Calculations on the reaction Mo(PhEt)(PhEt·H)* + H2 → Mo(PhEt·H)(H2)* + PhEt (with the co-reactant's H-H bond parted) on a-TiO2/O-Mo(PhEt)(PhEt·H)* with 4.1 OH nm⁻², formed via O-H* + Mo(PhEt)2 → O-Mo(PhEt)(PhEt·H)* (lateral cell area 1.46 nm², under 10 Pa of gas) with transition-state theory on rev-vdW-DF2//r2SCAN+rVV10 (remark: not checked against measurements; a higher saddle may lie on the way; a lower path may exist; an unconfirmed saddle; from a constrained structure, not a true saddle; its electronic state is in doubt; one patch of a glass that a learned potential made; the precursor's own reaction is doubtful) yield a log10(k/s⁻¹) from the adsorbed state at 250 °C of -2.2.
Calculations on the reaction Hf(NMe2)4 → C8H23HfN4* + H* (by C-H scission; Hf(NMe2)4 = tetrakis(dimethylamido)hafnium) at a full inhibitor layer of butanethiol (bound by BuSH → C4H9S* + ½ H2; 6.1 per nm²), less one molecule per cell, on bare W(110) surface (surface cell area 1.48 nm²) with optB88-vdW//r2SCAN+rVV10 (remark: not checked against measurements; a higher saddle may lie on the way; an unconfirmed saddle; the reference layer relaxed to a lower form) yield an ETS relative to the separated reactants of 2.03 eV, an activation energy from the adsorbed state of 2.90 eV and an ETS(inhibited) − ETS(uninhibited), each at its best site of 4.95 eV.
With r2SCAN+rVV10, we obtain for the reaction RuO4 → RuO3* + O* at a full inhibitor layer of 1-octanethiol (bound by OctSH → C8H17S* + ½ H2; 6.1 per nm²) on bare Cu(111) (1.48 nm² cell) (remark: not checked against measurements; from a constrained structure, not a true saddle; the top may be a constrained point on the way into the layer) an ETS relative to the separated reactants of 1.25 eV and an ETS(inhibited) − ETS(uninhibited), each at its best site of 4.06 eV.
Calculations on the reaction Ru(EtCp)* + H2 → RuH(EtCp)* + H* (with that H on an atom that held the fragment) on amorphous WO3 with 4.1 OH per nm² (a model of tungsten's native oxide), carrying the product of O-H* + Ru(EtCp)(dmpd) → O-Ru(EtCp)* + Hdmpd (1.46 nm² cell) with r2SCAN+rVV10 (remark: not checked against measurements; one patch of a glass that a learned potential made; the adsorbed and transition states count from slightly different forms of the surface; the precursor's own reaction is doubtful; the reference surface relaxed to a lower form) yield an activation energy from the adsorbed state of 1.31 eV.
Calculations on the reaction [C6H6N]* + ZrCl4 → Cl* + [C6H6N]ZrCl3 at a full inhibitor layer of aniline (bound by aniline + OH* → C6H6N* + H2O; 4.2 per nm²) on amorphous HfO2 with 6.7×10¹⁴ OH/cm² (surface cell area 1.19 nm²) with r2SCAN+rVV10 (remark: one patch of a glass that a learned potential made) yield a transition-state Bader charge of the reacting Hf atom of 2.65 e, a transition-state Bader charge of the reacting N atom of -1.30 e, a transition-state Bader charge of the reacting Zr atom of 2.36 e and a transition-state Bader charge of the reacting Cl atom of -0.69 e.
Calculations on the reaction RuCpEt(CO)2 → Ru(C5H5)Et(CO)* + CO (RuCpEt(CO)2 = dicarbonyl(cyclopentadienyl)(ethyl)ruthenium) at a full inhibitor layer of acetic acid (bound by AcOH + OH* → C2H3O2* + H2O; 3.4 per nm²), less one molecule per cell, on amorphous SiO2 with 4.1×10¹⁴ OH/cm² (lateral cell area 1.45 nm², under 10 Pa of gas) with transition-state theory on ωB97M-V//r2SCAN+rVV10 (remark: not checked against measurements; an unconfirmed saddle; one patch of a glass that a learned potential made; the separated products may be too high; the slab has a lower form; with estimated vibrations) yield a log10 of the net rate per site in s⁻¹ at 150 °C, for this reaction in the absence of competing ones of -16.5, a log10 of the net rate per site in s⁻¹ at 250 °C, for this reaction in the absence of competing ones of -13.5 and a log10 of the net rate per site in s⁻¹ at 350 °C, for this reaction in the absence of competing ones of -11.5.
Calculations on the reaction Mo(PhEt)2 → C16H19Mo* + H* (by C-H scission; Mo(PhEt)2 = bis(ethylbenzene)molybdenum) on bare (001) face of TiSi2 in the C54 structure (Strukturbericht notation) (surface cell area 1.57 nm²) with rev-vdW-DF2//r2SCAN+rVV10 (remark: r2SCAN+rVV10 missed its lab check on barriers; a higher saddle may lie on the way; a structure isn't fully relaxed; crowded by its periodic images; the slab has a lower form) yield an ETS relative to the separated reactants of -2.26 eV.
Calculations on the reaction F* + MoO2Cl2 → MoO2FCl2* (bound by one of its O in the place of that F) on TiN(111) fully covered by F atoms sitting where the next N layer would be (surface cell area 0.93 nm²) with r2SCAN+rVV10 (remark: this method missed its lab check on barriers; a higher saddle may lie on the way; the saddle may be that of another motion) yield an ETS relative to the separated reactants of -0.74 eV.
Calculations on the reaction aniline → C6H6N* + H* (by C-H scission) on bare CoSi2(111), ending in a Si-Co-Si trilayer (1.10 nm² cell) with optB88-vdW//r2SCAN+rVV10 (remark: not checked against measurements) yield an annealed-surface reaction energy, separated reactants to adsorbed products of -0.65 eV.
With transition-state theory on optB88-vdW//r2SCAN+rVV10, we obtain for the reaction CoCp2 → C10H9Co* + H* (by C-H scission; CoCp2 = bis(cyclopentadienyl)cobalt) at a full inhibitor layer of butanethiol (bound by BuSH → C4H9S* + ½ H2; 5.7 per nm²) on bare Ru(0001) (1.57 nm² cell, gas at 10 Pa) (remark: not checked against measurements; a structure isn't fully relaxed; from a constrained structure, not a true saddle; the final products' energy is unknown; the inhibitors move aside, over an unknown barrier; with estimated vibrations) a log10 of the net rate per site in s⁻¹ at 150 °C, for this reaction in the absence of competing ones of -53.7, a log10 of the net rate per site in s⁻¹ at 250 °C, for this reaction in the absence of competing ones of -43.6 and a log10 of the net rate per site in s⁻¹ at 350 °C, for this reaction in the absence of competing ones of -36.7.
Calculations on the reaction InCp → In* + C5H5* (InCp = (cyclopentadienyl)indium) at a full inhibitor layer of (dimethylamino)trimethylsilane (bound by SiMe3(NMe2) → SiC5H14N* + ½ H2; 2.0 per nm²) on bare Mo(110) surface (surface cell area 1.54 nm²) with optB88-vdW//r2SCAN+rVV10 (remark: not checked against measurements; the inhibitors move aside, over an unknown barrier) yield a reaction energy before product desorption, relative to the separated reactants of -1.62 eV.
Calculations on the reaction Ge-H* + SiCl4 → Ge-SiCl3* + HCl on Si0.5Ge0.5(100)-2×1 surface with one hydrogen atom bonded to each end of every dimer (lateral cell area 1.22 nm², under 10 Pa of gas) with transition-state theory on optB88-vdW//r2SCAN+rVV10 (remark: r2SCAN+rVV10 missed its lab check on sticking probabilities; one random arrangement of the alloy; other bonds change too; with estimated vibrations) yield a log10 of the net rate per site in s⁻¹ at 150 °C, for this reaction in the absence of competing ones of -14.7, a log10 of the net rate per site in s⁻¹ at 250 °C, for this reaction in the absence of competing ones of -11.8, a log10 of the net rate per site in s⁻¹ at 350 °C, for this reaction in the absence of competing ones of -9.8 and a log10 of the net rate per site in s⁻¹ at 450 °C, for this reaction in the absence of competing ones of -8.4.
Calculations on HfCl4 adsorbed on a full inhibitor layer of pinacolborane (bound by HBpin + H* → BC6H12O2* + H2; 1.7 per nm²) on amorphous Si3N4 with surface densities of 4.3 NH2 and 4.3 NH per nm² (surface cell area 1.16 nm²) with transition-state theory on optB88-vdW//r2SCAN+rVV10 (remark: not checked against measurements; one patch of a glass that a learned potential made; the slab has a lower form; with estimated vibrations) yield an Arrhenius Ea for molecular desorption at 250 °C of 1.64 eV, a log10 of the molecular desorption rate constant in s⁻¹ at 150 °C of -1.2, a log10 of the molecular desorption rate constant in s⁻¹ at 250 °C of 2.5 and a log10 of the molecular desorption rate constant in s⁻¹ at 350 °C of 5.1.
Calculations on the initial uptake of MoF6 with no inhibitor on bare WC(0001), ending in W versus amorphous Si3N4 with 4.3 NH2 and 4.3 NH per nm² (precursor partial pressure 10 Pa) with transition-state theory on optB88-vdW//r2SCAN+rVV10 (no better than guessing on published processes) (remark: r2SCAN+rVV10 missed its lab check on sticking probabilities; first steps on ideal surfaces, not a film's selectivity; one patch of a glass that a learned potential made; the slab has a lower form; this approach missed its lab check on selectivity; uptake on WC(0001) may be too high) yield an orders of magnitude in uptake-rate ratio, WC(0001) over Si3N4, at 250 °C of 0.5 and an orders of magnitude in uptake-rate ratio, WC(0001) over Si3N4, at 400 °C of 1.8.
Calculations on the reaction [C2H5O]* + HfCl4 → Cl* + [C2H5O]HfCl3 at a full inhibitor layer of ethanol (bound by EtOH + OH* → C2H5O* + H2O; 3.4 per nm²), less one molecule per cell, on amorphous MoO3 with 4.1 OH per nm² (a model of molybdenum's native oxide) (1.46 nm² cell) with HSE06-D3(BJ)//r2SCAN+rVV10 (remark: not checked against measurements; one patch of a glass that a learned potential made; other bonds change too) yield a reaction energy from the separated reactants to the separated products of 0.09 eV.
With transition-state theory on rev-vdW-DF2//r2SCAN+rVV10, we obtain for the reaction [C4H10O3P]* + Ru(tmm)(CO)3 → [C4H10O3P]Ru(tmm)(CO)2* + CO (Ru(tmm)(CO)3 = tricarbonyl(trimethylenemethane)ruthenium) at a full inhibitor layer of butylphosphonic acid (bound by BuPO3H2 → PC4H10O3* + ½ H2; 5.4 per nm²), less one molecule per cell, on bare Co(0001) surface (lateral cell area 1.47 nm², under 10 Pa of gas) (remark: not checked against measurements; an unconfirmed saddle; the top may be a constrained point on the way into the layer; with estimated vibrations) a log10(k/s⁻¹) from the adsorbed state at 250 °C of -21.5.
With r2SCAN+rVV10, we obtain for the reaction Si-H* + Ru(tmm)(CO)3 → Si-Ru(CO)3(tmm·H)* (Ru(tmm)(CO)3 = tricarbonyl(trimethylenemethane)ruthenium) at a full inhibitor layer of butanethiol (bound by BuSH + NH2* → C4H9S* + NH3; 3.4 per nm²) on Si(100)-(2×1):NH2,H (one pair per dimer, NH2 confined to one side of the dimer row) (surface cell area 1.18 nm²) (remark: not checked against measurements; an unconfirmed saddle) an ETS relative to the separated reactants of 1.40 eV, an activation energy from the adsorbed state of 1.88 eV and an ETS(inhibited) − ETS(uninhibited), each at its best site of 0.14 eV.
With transition-state theory on HSE06-D3(BJ)//r2SCAN+rVV10, we obtain for the reaction C3H9OSi* + H* → C3H10OSi at a full inhibitor layer of (dimethylamino)trimethylsilane (bound by SiMe3(NMe2) + H* → SiC3H9* + C2H7N; 2.8 per nm²) on wurtzite CoO(0001) with 5.7 bridging OH per nm² (a model of cobalt's native oxide) (1.40 nm² cell) (remark: r2SCAN+rVV10 missed its lab check on layers' densities and losses; the saddle may be that of another motion) a log10 of the net rate per site in s⁻¹ at 150 °C, for this reaction in the absence of competing ones of -15.0, a log10 of the net rate per site in s⁻¹ at 250 °C, for this reaction in the absence of competing ones of -8.6, a log10 of the net rate per site in s⁻¹ at 350 °C, for this reaction in the absence of competing ones of -4.3 and a log10 of the net rate per site in s⁻¹ at 450 °C, for this reaction in the absence of competing ones of -1.2.